Calculated properties

[r²SCAN+rVV10] amorphous phase of Sc2O3, reaction Sc-O + HF → Sc-F + H-O of one molecule with one Sc-O bond, at one 2.18 Å bond picked for a low transition state, with the attacked Sc bonded to 7 O, and the leaving O to 4 Sc at angles of 98°, 104° and 143° to the bond, in the product (remark: a learned potential made the glass; other bonds change too; the molecule falls apart with no barrier; the attacked bond doesn't fully break): distance of the departing oxygen atom from the attacked scandium atom = 2.48 Å, distance between the attacked Sc and the F of the molecule = 2.26 Å, distance between the F of the molecule and the transferred H = 2.30 Å, distance between the leaving-group oxygen and the transferring hydrogen = 1.03 Å